Relaxed structures from a DFT study of the reaction Ni(CH2CHCH2)(Cp)* → Ni(Cp)* + CH2CHCH2* on Al/Ni-terminated NiAl(110) precovered with 4.3 C2H5 per nm²

They can include metastable forms and reference structures, such as a clean host or a free molecule. Learned potentials proposed many of the starting structures, and made any amorphous part.

A slab (Al32C8H20Ni32), relaxed in rev-vdW-DF2 with the first 32 atoms held:
92
Lattice="9.9787 0 0 -3.3262 9.408 0 0 0 27.5" pbc="T T F"
Ni 0 0 6
Al 2.495 0 6
Ni 4.989 0 6
Al 7.484 0 6
Al -0.832 2.352 6
Ni 1.663 2.352 6
Al 4.158 2.352 6
Ni 6.652 2.352 6
Ni -1.663 4.704 6
Al 0.832 4.704 6
Ni 3.326 4.704 6
Al 5.821 4.704 6
Al -2.495 7.056 6
Ni 0 7.056 6
Al 2.495 7.056 6
Ni 4.989 7.056 6
Al 0.832 1.176 8.037
Ni 3.326 1.176 8.037
Al 5.821 1.176 8.037
Ni 8.316 1.176 8.037
Ni 0 3.528 8.037
Al 2.495 3.528 8.037
Ni 4.989 3.528 8.037
Al 7.484 3.528 8.037
Al -0.832 5.88 8.037
Ni 1.663 5.88 8.037
Al 4.158 5.88 8.037
Ni 6.653 5.88 8.037
Ni -1.663 8.232 8.037
Al 0.832 8.232 8.037
Ni 3.326 8.232 8.037
Al 5.821 8.232 8.037
Ni 1.68 2.342 10.016
Al 4.165 2.335 10.003
Al -0.814 2.366 10.005
Al 0.839 4.711 10.027
Ni 3.304 4.676 9.975
Al 5.846 4.681 10.039
Ni -0.011 7.098 10.033
Al 2.508 7.051 10.044
Al -0.827 9.402 10.048
Ni 5.042 0.019 10.109
Ni -1.656 4.682 10.06
Ni 5.032 7.029 10.093
Al -2.48 7.056 10.111
Ni -3.321 9.4 10.09
Al 4.172 9.381 10.089
Ni 6.648 2.32 10.152
Ni 3.388 1.192 11.912
Ni 8.413 1.27 11.894
Ni 0.053 3.515 11.94
Ni 4.936 3.455 11.887
Ni 1.673 5.833 11.964
Al 4.121 5.772 12.024
Ni 6.664 5.801 12.014
Ni 3.326 8.149 12.018
Al -0.765 5.898 12.063
Al 0.883 8.194 12.108
Ni -1.591 8.321 12.12
Al 0.879 1.182 12.153
Al 2.501 3.503 12.181
Al 7.554 3.525 12.244
Al 5.839 8.168 12.181
Al 5.851 1.155 12.49
H 6.588 5.684 13.846
H 3.63 8.43 13.811
C 7.011 4.636 13.946
C 4.752 8.304 13.937
C -2.017 9.094 14.011
H 0.64 0.567 14.193
H 5.018 9.297 14.341
H 6.15 4.093 14.361
H -2.638 8.268 14.388
C 5.903 1.453 14.539
H 3.171 0.688 14.574
H -1.004 5.359 14.649
H 6.84 2 14.74
H 5.096 2.198 14.652
H 4.543 6.244 14.676
H -0.182 8.358 14.925
C -0.798 9.269 14.912
C 8.14 4.719 14.985
C 4.906 7.229 15.018
H 8.578 3.73 15.191
H 1.997 8.806 15.17
H 5.953 7.096 15.334
C 5.735 0.334 15.581
H 7.77 5.134 15.94
H 4.323 7.483 15.92
H 2.224 0.073 15.954
H 6.698 0.078 16.044
H 5.061 0.644 16.395
